Calculated properties

[PBEsol ΔSCF on HSE06+D3(BJ) geometries] amorphous HfO2 on single-layer MoS2, S atom (bonded to 3 Mo at 2.35 to 2.37 Å; 3.1 Å from the defect's centre; 1.5 Å into the monolayer MoS2 from the other interface) at an S vacancy (charge -2; spin moment 2 μB; 1.5 Å into the monolayer MoS2 from the interface) in a stack (remark: atoms' shifts narrowly missed their lab check; one small model of the interface): initial-state part of the S 2p shift (relative to the mean line inside the monolayer MoS2 without the defect) = -1.05 eV, final-state (screening) part of the S 2p shift (relative to the mean line inside the monolayer MoS2 without the defect) = 0.14 eV
[PBEsol ΔSCF on HSE06+D3(BJ) geometries] amorphous HfO2 on single-layer WS2, S atom (bonded to 3 W at 2.37 to 2.38 Å; 3.2 Å from the defect's centre; 1.4 Å into the monolayer WS2 from the other interface) at an S vacancy (charge -1; spin moment 1 μB; 1.5 Å into the monolayer WS2 from the interface) in a stack (remark: atoms' shifts narrowly missed their lab check; one small model of the interface): initial-state part of the S 2p shift (relative to the mean line inside the monolayer WS2 without the defect) = -0.62 eV, final-state (screening) part of the S 2p shift (relative to the mean line inside the monolayer WS2 without the defect) = 0.07 eV